r2SCAN+rVV10 predicts that an M-phase (P21/c) ZrO2 (010) film with 6 layers of metal ions and vacuum on both sides (under -3% biaxial strain, clean surfaces) (remark: not checked against measurements) has a layer-averaged cation Bader charge (cation layer 1 from the surface, mean of top and bottom) of 2.61 e, a layer-averaged cation Bader charge (cation layer 2 from the surface, mean of top and bottom) of 2.65 e and a layer-averaged cation Bader charge (cation layer 3 from the surface, mean of top and bottom) of 2.66 e.